{"formula": "Sn2SeS3", "sg": "C2", "xc": "HSE06", "remark": "doubtful: it includes the strain energy of another functional's geometry", "mixing enthalpy with respect to I-42d SnSe2 and I-42d SnS2 [meV/atom]": 1.489}
{"formula": "ordered SnSe1.5S0.5", "sg": "C2, monoclinic", "xc": "HSE06", "remark": "doubtful: it includes the strain energy of another functional's geometry", "mixing enthalpy with respect to I-42d SnSe2 and I-42d SnS2 [meV/atom]": 1.563}